DFT results

Y₃ON in C2/m by r2SCAN meta-GGA → D_calc 5.50 g/cm3, decomposition energy (negative if stable) 99 meV atom⁻¹, atomisation energy per atom 5.99 eV/atom, total density of states (TDOS) at E_F 0.42 per eV per atom
CsAsO₃ in Cmce by r2SCAN meta-GGA → D_calc 3.74 g/cm3, decomposition energy (negative if stable) 32 meV atom⁻¹, atomisation energy per atom 4.06 eV/atom
RbFeO2 in P41212 by r2SCAN+U → D_calc 4.15 g/cm3, decomposition energy (negative if stable) 10 meV atom⁻¹
Ga₂Sn₂O₇ in I4/m by r2SCAN meta-GGA → D_calc 6.04 g/cm3, decomposition energy (negative if stable) 19 meV atom⁻¹, atomisation energy per atom 4.87 eV/atom